Relaxed structures from a DFT study of an ordered monolayer of the carboxylic acid C7H6O2 (R-COOH → RCOO* + H*, R = phenyl, H* on a surface anion) on bare hexagonal La2O3(0001)

They can include metastable forms, forms that only their symmetry keeps from distorting, and reference structures, such as a clean host or a free molecule. Many lattices were held, and may come from another functional. Learned potentials proposed many of the starting structures, and made any amorphous part.

A slab (14 C, 12 H, 12 La and 22 O atoms), relaxed in rev-vdW-DF2 with the first 15 atoms held:
60
Lattice="-5.893 -3.4023 0 0 -6.8046 0 0 0 36" pbc="T T F"
O -1.966 -5.671 1
O -3.93 -2.269 1
O -0.001 -2.269 1
La -3.93 -4.537 1.603
La -0.001 -4.537 1.603
La -1.965 -1.135 1.603
O -3.931 -6.804 3.106
O -0.002 -6.804 3.106
O -1.966 -3.402 3.106
La -1.969 -5.674 4.585
La -3.933 -2.271 4.585
La -0.005 -2.271 4.585
O -3.933 -4.539 5.241
O -0.004 -4.539 5.241
O -1.968 -1.137 5.241
O -3.905 -9.013 7.044
O -1.935 -5.718 7.046
O -0.057 -2.282 7.053
La -1.963 -7.935 7.719
La -3.977 -4.537 7.706
La 0 -4.547 7.709
O -2.077 -3.768 9.009
O -5.583 -3.241 9.301
O -3.974 -6.438 9.393
H -1.908 -3.027 9.663
O -1.871 -1.46 10.273
La -1.877 -5.816 10.707
La -4.115 -8.805 10.871
O -0.194 -4.247 11.049
La -5.63 -5.468 11.055
O -3.515 -4.272 11.608
O -0.249 -6.644 12.371
H -3.378 -4.117 12.566
O -3.424 -6.831 12.689
O -3.378 -2.176 13.303
H -0.598 -4.512 13.521
C -3.384 -7.747 13.608
C -0.204 -0.387 13.555
O -0.049 -1.634 13.671
C -0.552 -4.92 14.536
C -0.333 -6.291 14.726
H -3.692 -5.269 14.741
C -3.375 -7.378 15.054
C -3.557 -6.057 15.483
H -0.82 -3.008 15.461
C -0.679 -4.074 15.635
H -3.086 -2.619 15.65
C -3.213 -8.399 16.002
C -0.241 -6.807 16.026
H -0.074 -1.072 16.161
C -3.595 -5.769 16.845
C -0.592 -4.592 16.927
C -0.369 -5.959 17.121
H -3.738 -4.737 17.176
C -3.231 -8.104 17.362
C -3.434 -6.79 17.786
H -0.687 -3.926 17.789
H -0.3 -6.365 18.134
H -3.106 -2.101 18.096
H -3.458 -6.555 18.854

A slab (14 C, 12 H, 12 La and 22 O atoms), relaxed in rev-vdW-DF2 with the first 15 atoms held:
60
Lattice="-5.893 -3.4023 0 0 -6.8046 0 0 0 36" pbc="T T F"
O -1.966 -5.671 1
O -3.93 -2.269 1
O -0.001 -2.269 1
La -3.93 -4.537 1.603
La -0.001 -4.537 1.603
La -1.965 -1.135 1.603
O -3.931 -6.804 3.106
O -0.002 -6.804 3.106
O -1.966 -3.402 3.106
La -1.969 -5.674 4.585
La -3.933 -2.271 4.585
La -0.005 -2.271 4.585
O -3.933 -4.539 5.241
O -0.004 -4.539 5.241
O -1.968 -1.137 5.241
O -5.835 -5.7 7.037
O -3.977 -2.318 7.039
O -1.986 -5.615 7.078
La -5.887 -7.947 7.73
La -1.982 -7.916 7.686
La -3.955 -4.532 7.723
O -1.719 -3.113 9.011
O -3.852 -7.166 9.341
O -0.296 -0.202 9.331
H -2.279 -3.625 9.662
O -3.615 -4.444 10.279
La -5.722 -5.692 10.736
La -4.223 -9.046 10.933
La -2.004 -6.03 10.902
O -0.305 -4.533 10.907
O -2.02 -1.638 11.645
O -4.198 -6.704 12.558
O -5.463 -3.702 12.567
H -1.722 -1.583 12.617
O -2.39 -5.641 13.35
C -3.464 -6.283 13.553
C -5.824 -4.068 13.772
H -3.293 -2.978 13.781
O -0.922 -1.414 13.977
H -5.834 -7.363 14.423
C -3.717 -3.117 14.779
C -3.891 -6.562 14.946
C -5.004 -3.641 14.936
C -5.151 -7.108 15.237
H -2.038 -5.817 15.729
H -1.928 -2.44 15.738
C -2.931 -2.835 15.893
C -3.009 -6.24 15.987
C -5.506 -3.855 16.231
H -0.613 -0.87 16.345
C -5.527 -7.292 16.566
H -0.618 -4.302 16.799
C -3.436 -3.053 17.173
C -3.38 -6.452 17.31
C -4.73 -3.554 17.342
C -4.646 -6.966 17.6
H -2.817 -2.827 18.047
H -2.689 -6.199 18.119
H -5.127 -3.726 18.346
H -4.947 -7.124 18.64

A slab (14 C, 12 H, 12 La and 22 O atoms), relaxed in rev-vdW-DF2 with the first 15 atoms held:
60
Lattice="-5.893 -3.4023 0 0 -6.8046 0 0 0 36" pbc="T T F"
O -1.966 -5.671 1
O -3.93 -2.269 1
O -0.001 -2.269 1
La -3.93 -4.537 1.603
La -0.001 -4.537 1.603
La -1.965 -1.135 1.603
O -3.931 -6.804 3.106
O -0.002 -6.804 3.106
O -1.966 -3.402 3.106
La -1.969 -5.674 4.585
La -3.933 -2.271 4.585
La -0.005 -2.271 4.585
O -3.933 -4.539 5.241
O -0.004 -4.539 5.241
O -1.968 -1.137 5.241
O -5.825 -5.637 7.024
O -2.024 -5.677 7.073
O -3.962 -2.308 7.063
La -3.909 -4.514 7.711
La -0.054 -4.519 7.723
La -1.965 -1.193 7.714
O -1.588 -3.176 9.119
O -4.134 -7.287 9.474
O -0.486 -6.752 9.451
O -3.937 -4.538 10.218
La -0.062 -2.301 10.732
La -4.272 -9.171 10.895
La -2.252 -5.959 10.856
O -0.454 -4.558 11.62
O -2.19 -1.532 11.704
O -4.306 -6.56 12.646
H -0.445 -4.555 12.599
O -5.478 -3.728 12.611
H -1.853 -1.466 12.663
O -2.442 -5.547 13.352
C -3.528 -6.164 13.601
C -5.879 -4.04 13.809
H -3.376 -2.89 13.823
O -1 -1.359 14.014
H -5.88 -7.202 14.575
C -3.794 -3.04 14.821
C -3.9 -6.444 15.017
C -5.075 -3.581 14.978
C -5.152 -6.977 15.358
H -2.016 -5.719 15.742
H -2.006 -2.351 15.775
C -3.006 -2.755 15.934
C -2.981 -6.138 16.029
C -5.57 -3.798 16.275
H -0.671 -0.828 16.392
C -5.486 -7.17 16.696
H -0.576 -4.168 16.957
C -3.503 -2.983 17.215
C -3.307 -6.358 17.364
C -4.794 -3.492 17.385
C -4.564 -6.864 17.699
H -2.583 -6.117 18.148
H -2.881 -2.76 18.087
H -5.186 -3.673 18.39
H -4.826 -7.027 18.748

A slab (14 C, 12 H, 16 La and 28 O atoms), relaxed in rev-vdW-DF2 with the first 20 atoms held:
70
Lattice="3.9286 6.8046 0 -3.9286 6.8046 0 0 0 36" pbc="T T F"
O -0.001 4.536 1
O -1.966 7.938 1
O 1.963 7.938 1
O -0.001 11.341 1
La -0.001 2.267 1.603
La -1.965 5.67 1.603
La 1.963 5.67 1.603
La -0.001 9.072 1.603
O 1.962 3.402 3.106
O -0.002 6.805 3.106
O 3.926 6.805 3.106
O 1.962 10.207 3.106
La -0.005 4.533 4.585
La -1.969 7.936 4.585
La 1.96 7.936 4.585
La -0.005 11.338 4.585
O -0.004 2.265 5.241
O -1.969 5.668 5.241
O 1.96 5.668 5.241
O -0.004 9.07 5.241
O 0.003 4.506 6.966
O 0.003 11.309 6.966
O -1.971 7.982 7.236
O 1.957 7.982 7.233
La -1.964 5.622 7.708
La 1.964 5.622 7.709
La -0.014 2.342 7.76
La -0.013 9.146 7.762
O -1.997 3.789 9.249
O 1.935 3.787 9.25
O 0.123 6.296 9.395
O 0.122 13.101 9.397
O -0.13 2.063 10.272
O -0.126 8.864 10.281
La 0.061 4.351 10.709
La -2.091 7.759 10.719
La 1.841 7.757 10.729
La 0.062 11.155 10.712
O -1.859 5.567 11.793
O 2.064 5.557 11.794
O 1.353 2.834 12.589
O 1.358 9.657 12.593
H -1.925 5.634 12.765
H 2.004 5.643 12.765
O 0.378 0.844 12.935
O 0.419 7.653 12.96
C 0.633 2.037 13.304
C 0.652 8.854 13.317
H 0.733 4.571 14.295
H 0.734 11.393 14.301
C 0.084 2.537 14.603
C 0.093 9.357 14.611
C 0.222 3.882 14.971
C 0.224 10.703 14.977
H -0.664 7.424 15.168
H 3.25 7.411 15.157
C -0.562 1.647 15.471
C -0.554 8.466 15.479
C -0.271 4.327 16.197
C -0.274 11.149 16.2
H -0.157 5.377 16.481
H -0.164 12.199 16.483
C -1.044 2.089 16.701
C -1.042 8.91 16.706
C -0.896 3.43 17.067
C -0.9 10.252 17.07
H -1.552 8.213 17.377
H 2.376 8.198 17.373
H -1.283 3.779 18.028
H -1.291 10.601 18.029

A slab (14 C, 12 H, 16 La and 28 O atoms), relaxed in rev-vdW-DF2 with the first 20 atoms held:
70
Lattice="-7.8573 0 0 0 -6.8046 0 0 0 36" pbc="T T F"
O -5.894 -5.671 1
O -1.966 -5.671 1
O -3.93 -2.268 1
O -0.001 -2.268 1
La -3.93 -4.537 1.603
La -0.001 -4.537 1.603
La -5.894 -1.135 1.603
La -1.965 -1.135 1.603
O -5.895 -3.402 3.106
O -1.966 -3.402 3.106
O -3.931 0 3.106
O -0.002 0 3.106
La -5.898 -5.674 4.585
La -1.969 -5.674 4.585
La -3.933 -2.271 4.585
La -0.005 -2.271 4.585
O -3.933 -4.539 5.241
O -0.004 -4.539 5.241
O -5.897 -1.137 5.241
O -1.969 -1.137 5.241
O -7.855 -2.299 6.965
O -3.927 -2.298 6.965
O -5.9 -5.626 7.232
O -1.972 -5.626 7.233
La -5.894 -1.18 7.708
La -1.964 -1.182 7.707
La -3.943 -4.459 7.758
La -0.015 -4.46 7.758
O -1.997 -3.016 9.25
O -5.927 -3.013 9.251
O -7.744 -0.508 9.389
O -3.812 -0.51 9.392
O -4.055 -4.74 10.27
O -0.126 -4.741 10.277
La -6.017 -5.847 10.716
La -2.09 -5.849 10.708
La -7.798 -2.451 10.709
La -3.87 -2.451 10.711
O -5.791 -1.232 11.785
O -1.859 -1.231 11.787
O -2.545 -3.954 12.574
O -6.475 -3.949 12.578
H -5.852 -1.142 12.756
H -1.918 -1.147 12.758
O -7.41 -5.95 12.966
O -3.501 -5.948 12.95
C -7.179 -4.745 13.31
C -3.259 -4.747 13.3
H -7.095 -2.197 14.272
H -3.178 -2.197 14.26
C -7.739 -4.23 14.599
C -3.816 -4.232 14.589
C -3.689 -2.882 14.941
C -7.609 -2.881 14.952
H -4.572 -6.159 15.162
H -0.645 -6.156 15.169
C -4.463 -5.115 15.464
C -0.534 -5.112 15.472
C -4.191 -2.424 16.158
C -0.256 -2.423 16.169
H -4.086 -1.37 16.43
H -0.146 -1.37 16.441
C -4.955 -4.66 16.686
C -1.028 -4.656 16.692
C -4.819 -3.314 17.036
C -0.887 -3.311 17.044
H -5.465 -5.351 17.362
H -1.543 -5.346 17.366
H -5.214 -2.955 17.989
H -1.284 -2.952 17.997

A slab (14 C, 12 H, 16 La and 28 O atoms), relaxed in rev-vdW-DF2 with the first 20 atoms held:
70
Lattice="-7.8573 0 0 0 -6.8046 0 0 0 36" pbc="T T F"
O -5.894 -5.671 1
O -1.966 -5.671 1
O -3.93 -2.268 1
O -0.001 -2.268 1
La -3.93 -4.537 1.603
La -0.001 -4.537 1.603
La -5.894 -1.135 1.603
La -1.965 -1.135 1.603
O -5.895 -3.402 3.106
O -1.966 -3.402 3.106
O -3.931 0 3.106
O -0.002 0 3.106
La -5.898 -5.674 4.585
La -1.969 -5.674 4.585
La -3.933 -2.271 4.585
La -0.005 -2.271 4.585
O -3.933 -4.539 5.241
O -0.004 -4.539 5.241
O -5.897 -1.137 5.241
O -1.969 -1.137 5.241
O -5.894 -5.722 6.954
O -1.976 -5.687 6.964
O -3.93 -2.227 7.243
O -0.01 -2.211 7.234
La -7.849 -4.582 7.695
La -3.947 -4.584 7.706
La -5.901 -1.072 7.77
La -1.966 -1.033 7.758
O -3.957 -6.519 9.211
O -7.839 -6.339 9.246
O -5.891 -3.896 9.311
O -2.015 -3.879 9.422
O -1.856 -1.26 10.283
O -6 -1.377 10.441
La -3.876 -2.339 10.648
La -5.869 -5.857 10.679
La -0.046 -2.581 10.689
La -2.012 -5.822 10.767
O -7.809 -4.836 11.849
O -4.152 -4.443 11.76
O -4.048 -0.446 12.284
H -3.718 -4.263 12.622
O -2.191 -2.864 12.672
H -0.016 -4.761 12.821
O -0.137 -2.099 13.151
C -3.587 -6.62 13.321
O -2.386 -6.233 13.391
H -6.252 -0.404 13.383
C -1.323 -2.424 13.504
C -5.934 -6.576 14.216
C -4.576 -6.261 14.384
H -3.819 -2.399 14.575
C -1.696 -2.298 14.947
H -0.085 -6.353 14.974
C -6.884 -6.122 15.131
C -3.042 -2.274 15.333
C -4.17 -5.534 15.511
H -3.11 -5.297 15.633
H -7.506 -2.177 15.601
C -0.694 -2.155 15.917
C -6.473 -5.388 16.249
C -5.115 -5.114 16.446
C -3.384 -2.059 16.667
H -7.215 -5.031 16.968
H -4.437 -1.995 16.952
H -4.792 -4.552 17.325
C -1.037 -1.975 17.256
C -2.384 -1.911 17.631
H -0.254 -1.865 18.01
H -2.653 -1.741 18.676

A slab (14 C, 12 H, 20 La and 34 O atoms), relaxed in rev-vdW-DF2 with the first 25 atoms held:
80
Lattice="-9.8216 3.4023 0 0 -6.8046 0 0 0 36" pbc="T T F"
O -1.966 -5.671 1
O -7.859 -2.269 1
O -3.93 -2.269 1
O -0.001 -2.269 1
O -5.894 1.134 1
La -3.93 -4.537 1.603
La -0.001 -4.537 1.603
La -5.894 -1.135 1.603
La -1.965 -1.135 1.603
La -7.858 2.267 1.603
O -5.895 -3.402 3.106
O -1.966 -3.402 3.106
O -7.859 0 3.106
O -3.931 0 3.106
O -0.002 0 3.106
La -1.969 -5.674 4.585
La -7.862 -2.271 4.585
La -3.933 -2.271 4.585
La -0.005 -2.271 4.585
La -5.898 1.131 4.585
O -3.933 -4.539 5.241
O -0.004 -4.539 5.241
O -5.897 -1.137 5.241
O -1.968 -1.137 5.241
O -7.861 2.265 5.241
O -0.04 -2.294 7.004
O -5.88 1.104 6.996
O -1.898 -5.653 7.058
O -3.997 -2.269 7.095
O -7.862 -2.231 7.218
La -3.924 -4.576 7.706
La -1.994 -1.128 7.712
La -7.868 2.223 7.693
La -9.809 -1.073 7.751
La -5.904 -1.082 7.759
O -7.855 0.472 9.19
O -3.585 0.107 9.272
O -5.779 -3.882 9.411
O -2.329 -3.402 9.38
O -0.243 -0.486 9.426
O -9.69 -1.255 10.228
O -5.928 -1.262 10.247
La -1.888 -5.727 10.694
La -4.034 -2.437 10.704
La -9.791 1.034 10.806
La -6.071 1.027 10.756
La -7.865 -2.505 10.887
O -7.921 2.134 11.606
O -3.949 -4.712 11.781
O -2.16 -1.202 11.77
H -1.991 -1.179 12.731
O -7.263 -0.801 12.712
O -0.23 -5.972 12.774
H -3.974 -4.616 12.754
O -1.015 -3.865 12.783
O -5.65 -2.363 12.864
C -6.147 -1.229 13.18
C -0.366 -4.825 13.332
H -6.814 1.295 13.915
C -5.354 -0.296 14.047
H -3.742 -1.696 14.336
C -5.833 1 14.303
C -4.092 -0.679 14.53
C -9.543 -1.202 14.665
H -8.745 -3.2 14.751
H -0.351 -2.55 14.802
C -5.039 -4.895 15.006
H -5.403 -3.878 15.169
C -3.302 0.231 15.229
C -8.807 -2.236 15.263
C -9.609 0.051 15.289
C -3.771 -5.274 15.459
H -2.311 -0.061 15.588
H -3.14 -4.556 15.99
C -8.139 -2.013 16.467
C -8.941 0.272 16.493
H -7.556 -2.816 16.924
H -8.987 1.254 16.97
C -8.204 -0.758 17.082
H -7.672 -0.582 18.02

A slab (14 C, 12 H, 20 La and 34 O atoms), relaxed in rev-vdW-DF2 with the first 25 atoms held:
80
Lattice="-9.8216 3.4023 0 0 -6.8046 0 0 0 36" pbc="T T F"
O -1.966 -5.671 1
O -7.859 -2.269 1
O -3.93 -2.269 1
O -0.001 -2.269 1
O -5.894 1.134 1
La -3.93 -4.537 1.603
La -0.001 -4.537 1.603
La -5.894 -1.135 1.603
La -1.965 -1.135 1.603
La -7.858 2.267 1.603
O -5.895 -3.402 3.106
O -1.966 -3.402 3.106
O -7.859 0 3.106
O -3.931 0 3.106
O -0.002 0 3.106
La -1.969 -5.674 4.585
La -7.862 -2.271 4.585
La -3.933 -2.271 4.585
La -0.005 -2.271 4.585
La -5.898 1.131 4.585
O -3.933 -4.539 5.241
O -0.004 -4.539 5.241
O -5.897 -1.137 5.241
O -1.968 -1.137 5.241
O -7.861 2.265 5.241
O -1.923 -5.715 7.004
O -0.05 -2.228 7.034
O -5.933 1.095 7.012
O -7.814 -2.263 7.079
O -3.939 -2.22 7.221
La -3.923 -4.588 7.714
La -9.806 -1.112 7.719
La -1.964 -1.1 7.719
La -7.863 2.241 7.7
La -5.921 -1.099 7.756
O -8.194 0.211 9.223
O -1.916 -3.881 9.329
O -3.93 0.456 9.289
O -5.814 -3.821 9.363
O -9.548 -3.207 9.372
O -2.018 -1.261 10.203
O -5.948 -1.252 10.263
La -1.917 -5.783 10.666
La -3.939 -2.377 10.716
La -5.874 1.045 10.731
La -7.793 -2.518 10.803
La -9.795 1.136 10.808
O -7.829 2.142 11.53
O -3.824 -4.639 11.757
O -9.668 -1.168 11.758
H -3.925 -4.52 12.721
H -9.8 -1.248 12.725
O -4.814 -0.449 12.709
O -1 -0.377 12.743
O -5.471 -2.592 12.812
O -1.853 -2.458 12.81
C -5.604 -1.36 13.134
C -1.721 -1.283 13.297
C -6.809 -0.983 13.946
H -6.427 1.147 13.897
H -7.446 -3.033 14.144
C -7.114 0.36 14.215
H -2.008 -5.637 14.424
C -7.691 -1.991 14.372
C -2.462 -0.935 14.554
H -3.101 -2.958 14.895
C -8.3 0.69 14.872
C -8.864 -1.661 15.049
C -2.536 0.396 14.99
H -8.551 1.739 15.049
C -3.15 -1.93 15.261
C -9.176 -0.317 15.289
H -9.549 -2.449 15.371
H -0.285 -3.454 15.797
C -3.298 0.727 16.109
H -3.362 -5.037 16.438
C -3.911 -1.598 16.382
C -3.99 -0.268 16.805
H -4.458 -2.375 16.921
H -4.597 -0.007 17.675

A slab (14 C, 12 H, 20 La and 34 O atoms), relaxed in rev-vdW-DF2 with the first 25 atoms held:
80
Lattice="-9.8216 3.4023 0 0 -6.8046 0 0 0 36" pbc="T T F"
O -1.966 -5.671 1
O -7.859 -2.269 1
O -3.93 -2.269 1
O -0.001 -2.269 1
O -5.894 1.134 1
La -3.93 -4.537 1.603
La -0.001 -4.537 1.603
La -5.894 -1.135 1.603
La -1.965 -1.135 1.603
La -7.858 2.267 1.603
O -5.895 -3.402 3.106
O -1.966 -3.402 3.106
O -7.859 0 3.106
O -3.931 0 3.106
O -0.002 0 3.106
La -1.969 -5.674 4.585
La -7.862 -2.271 4.585
La -3.933 -2.271 4.585
La -0.005 -2.271 4.585
La -5.898 1.131 4.585
O -3.933 -4.539 5.241
O -0.004 -4.539 5.241
O -5.897 -1.137 5.241
O -1.968 -1.137 5.241
O -7.861 2.265 5.241
O -4.036 -2.345 7.021
O -9.753 1.079 6.972
O -7.869 -2.198 7.073
O -5.878 1.165 7.103
O -1.967 -5.632 7.166
La -0.002 -4.499 7.71
La -1.969 -1.228 7.675
La -5.88 -1.105 7.725
La -3.928 -4.535 7.751
La -7.895 2.31 7.75
O -1.935 -3.16 9.196
O -3.716 -0.405 9.209
O -0.236 -0.513 9.261
O -6.237 -3.111 9.417
O -7.715 0.528 9.459
O -9.672 -1.346 10.21
O -3.944 -4.615 10.371
La -1.934 -5.735 10.474
La -0.068 -2.406 10.659
La -3.996 -2.251 10.699
La -7.666 -2.114 10.999
La -5.986 1.311 10.964
O -5.801 -0.88 11.381
O -2.035 -1.068 11.775
O -8.169 2.408 11.894
O -1.44 -4.157 12.533
O -5.509 -3.356 12.497
H -1.946 -1.088 12.749
O -9.054 -0.442 12.856
H -8.18 2.241 12.858
C -0.334 -4.432 13.13
C -5.293 -4.006 13.597
O -5.345 1.539 13.651
H -5.602 -1.326 13.842
H -2.459 -5.863 14.09
C -0.315 -5.571 14.108
C -1.499 -6.246 14.449
H -7.999 -2.072 14.383
C -8.91 -2.632 14.61
C -5.022 -3.175 14.814
C -5.277 -1.794 14.777
C -1.444 -0.602 15.225
C -8.855 3.01 15.38
H -2.366 -1.131 15.481
C -0.21 -1.09 15.67
H -7.89 2.646 15.745
C -5.121 -1.025 15.93
H -5.351 0.041 15.885
H -4.338 -4.833 16.006
C -4.557 -3.764 15.998
H -0.167 -2.014 16.252
C -4.37 -2.985 17.14
C -4.669 -1.619 17.112
H -4.54 -1.015 18.014
H -3.996 -3.445 18.058
